Compound, Symmetry, Case, Theory, Remark, Result
RbSrSb, P4/nmm, -, r2SCAN+rVV10, -, formation energy -0.95 eV/atom
Hf3Si4AsTe, Amm2, -, r2SCAN, -, shear modulus 51 GPa; Young's modulus 121 GPa
Mg2Rh2Hg, Cmcm, -, r2SCAN, -, formation energy -0.30 eV/atom
YMnGe, P-62m, -, r2SCAN, -, magnetic moment 0.00 μB/atom
Ba2NdN2, Immm, -, r2SCAN+rVV10, 4f moments left out; the magnetic order is undecided, magnetic moment 0.16 μB/atom
Mg3WO6, Ia-3, -, HSE06, -, formation energy -2.55 eV/atom
Ag11V12O36, Cm, -, r2SCAN, -, volume 12.6 Å³/atom
Tl2NbSe2, R3m, (0001) surface, r2SCAN+rVV10, -, work function 3.01 eV
CaOsSi2, Cmcm, -, r2SCAN, -, magnetic moment 0.00 μB/atom
SnTaS2, R-3m, -, r2SCAN+rVV10, -, formation energy -0.91 eV/atom
Al3VN4, P63/mmc, -, HSE06, -, bulk modulus in HSE06 302 GPa; shear modulus in HSE06 260 GPa; Young's modulus in HSE06 607 GPa
Sr3GeO, Pnma, -, "the study of doping limits (r2SCAN+rVV10, against HSE06's band edges)", -, p-type doping limit above the valence-band top -0.67 eV
ScTiCo2Si2(201) surface, P21/m, -, r2SCAN, -, work function 3.95 eV
Ti2ReAl(221) surface, Fm-3m, -, PBEsol, -, work function 4.11 eV
Ba2GeSiN4, Cmc21, -, r2SCAN, -, density 4.48 g/cm³; energy above competing phases 286 meV/atom; cohesive energy 4.72 eV/atom
LaHI2, P63/mmc, -, r2SCAN+rVV10, -, formation energy -1.51 eV/atom